Calculated properties

compound & case & method & remark & pseudocubic short-axis length [Å] & intermediate edge length of the pseudocubic cell [Å] & pseudocubic long-axis length [Å] \\
\hline
antipolar orthorhombic (Pbca) HfO2 with Fe on 18.8% of the cation sites and compensating vacancies on 4.69% of the O sites & stress-free, one quasi-random Hf26Fe6O61 cell & r2SCAN+rVV10 & not checked against measurements & 4.977 & 5.035 & 5.181 \\
t-phase ZrO2 (space group P42/nmc) with 6.25 cation% Ce & clamped to the polar phase's (001) plane at -1% biaxial strain, in its own lowest orientation, one quasi-random Zr30Ce2O64 cell & r2SCAN meta-GGA & not checked against measurements & 5.047 & 5.135 & 5.252 \\
tetragonal (P42/nmc) ZrO2 with Y on 6.25% of the cation sites and compensating vacancies on 1.56% of the O sites & clamped to the polar phase's (111) plane at +3% biaxial strain, in its own lowest orientation, one quasi-random Zr30Y2O63 cell & r2SCAN+rVV10 & not checked against measurements; the tetragonal cell is distorted, and is tetragonal only on average & 5.149 & 5.156 & 5.271 \\
antipolar orthorhombic (Pbca) HfO2 with B on 6.25% of the cation sites and compensating vacancies on 1.56% of the O sites & stress-free, one quasi-random Hf30B2O63 cell & r2SCAN meta-GGA & not checked against measurements & 5.040 & 5.043 & 5.213 \\
P21/c monoclinic phase of ZrO2 with Ba dopants on 6.25% of cation sites and Mo co-dopants on 6.25% & stress-free, one quasi-random Zr28Ba2Mo2O64 cell & DFT-LDA & not checked against measurements & 5.126 & 5.205 & 5.299 \\
ZrO2 in the tetragonal P42/nmc structure with Bi replacing 12.5% of the cations, charge-balanced by vacancies on 3.12% of the O sites & stress-free, one quasi-random Zr28Bi4O62 cell & r2SCAN+rVV10 & not checked against measurements & 5.124 & 5.136 & 5.243 \\
Hf0.5Zr0.5O2:Y (Pca2₁, 6.25% cation-site substitution, 1.56% of O sites vacant for charge balance) & clamped to the polar phase's (111) plane at -3% biaxial strain, in its own lowest orientation, one quasi-random Hf15Zr15Y2O63 cell & r2SCAN meta-GGA & not checked against measurements & 5.032 & 5.068 & 5.203 \\
Hf0.5Zr0.5O2 in the tetragonal P42/nmc structure with Fe replacing 12.5% of the cations, charge-balanced by vacancies on 3.12% of the O sites & stress-free, one quasi-random Hf14Zr14Fe4O62 cell & r2SCAN meta-GGA & not checked against measurements; the tetragonal cell is distorted, and is tetragonal only on average & 5.066 & 5.090 & 5.159 \\
non-polar orthorhombic (Pbcn) HfO2 with Cd on 3.12% of the cation sites and compensating vacancies on 1.56% of the O sites & stress-free, one quasi-random Hf31CdO63 cell & r2SCAN meta-GGA & not checked against measurements & 4.911 & 5.233 & 5.738 \\
antipolar orthorhombic (Pbca) Hf0.25Zr0.75O2 with Ce on 6.25% of the cation sites & stress-free, one quasi-random Zr23Hf7Ce2O64 cell & DFT (PBEsol) & - & 5.044 & 5.092 & 5.257 \\
t-phase HfO2 (space group P42/nmc) with 37.5 cation% Ce & stress-free, one quasi-random Hf20Ce12O64 cell & DFT-LDA & the tetragonal cell is distorted, and is tetragonal only on average & 5.144 & 5.168 & 5.226 \\
lanthanum–yttrium co-doped tetragonal Hf0.5Zr0.5O2 (P42/nmc), on 3.12% and 3.12% of cation sites respectively, with 1.56% of O sites vacant as compensation & stress-free, one quasi-random Hf15Zr15LaYO63 cell & DFT-LDA & not checked against measurements & 5.044 & 5.049 & 5.115 \\
t-phase ZrO2 (space group P42/nmc) with 12.5 cation% Si & stress-free, one quasi-random Zr28Si4O64 cell & DFT (PBEsol) & not checked against measurements; the tetragonal cell is distorted, and is tetragonal only on average & 5.030 & 5.040 & 5.228 \\
monoclinic (P21/c) ZrO2 with Si on 6.25% of the cation sites & stress-free, one quasi-random Zr30Si2O64 cell & r2SCAN+rVV10 & not checked against measurements & 5.140 & 5.173 & 5.364 \\
gadolinium- and fluorine-doped tetragonal ZrO2 (space group P42/nmc) with Gd on 12.5% of the cation sites and F on 6.25% of the anion sites & stress-free, one quasi-random Zr28Gd4O60F4 cell & r2SCAN meta-GGA & not checked against measurements; the tetragonal cell is distorted, and is tetragonal only on average & 5.152 & 5.152 & 5.261 \\
monoclinic HfO2 (P21/c) alloyed with Zr at 75% of the metal sites & stress-free, one quasi-random Zr24Hf8O64 cell & r2SCAN+rVV10 & - & 5.118 & 5.220 & 5.282 \\
monoclinic (P21/c) Hf0.5Zr0.5O2 with Ge on 3.12% of the cation sites and uncompensated vacancies on 1.56% of the O sites & stress-free, one quasi-random Zr16Hf15GeO63 cell & HSE06 hybrid DFT & not checked against measurements & 5.134 & 5.196 & 5.317 \\
O-deficient t-ZrO2 (P42/nmc) with 3.12% of O sites vacant and uncompensated & clamped to the polar phase's (001) plane at -2% biaxial strain, in its own lowest orientation, Zr32O62 cell & r2SCAN+rVV10 & not checked against measurements & 4.962 & 5.114 & 5.163 \\
tetragonal (P42/nmc) ZrO2 with Y on 12.5% of the cation sites and compensating vacancies on 3.12% of the O sites, with the dopants clustered on neighbouring sites & stress-free, Zr28Y4O62 cell & r2SCAN+rVV10 & - & 5.118 & 5.120 & 5.170 \\
antipolar Pbca-HfO2 with 1.56% O-site vacancies that are not charge-compensated & stress-free, Hf32O63 cell & DFT (PBEsol) & not checked against measurements & 4.989 & 5.037 & 5.217 \\
ZrO2 in the tetragonal P42/nmc structure with La replacing 6.25% of the cations, charge-balanced by vacancies on 1.56% of the O sites & clamped to the polar phase's (001) plane at 0% biaxial strain, in its own lowest orientation, one quasi-random Zr30La2O63 cell & DFT (PBEsol) & not checked against measurements & 5.076 & 5.103 & 5.284 \\
t-phase HfO2 (space group P42/nmc) with 50 cation% Zr & stress-free, one quasi-random Hf16Zr16O64 cell & HSE06 hybrid DFT & - & 5.066 & 5.066 & 5.194 \\
polar orthorhombic (Pca21) HfO2 & clamped to the polar phase's (011) plane at +2% biaxial strain, in its own lowest orientation & DFT (PBEsol) & not checked against measurements & 5.023 & 5.060 & 5.333 \\
P21/c-phase ZrO2 with 12.5% of cation sites La, 6.25% of cation sites Si and 3.12% of O sites vacant to compensate charge & stress-free, one quasi-random Zr26La4Si2O62 cell & HSE06 hybrid DFT & not checked against measurements & 5.228 & 5.266 & 5.368 \\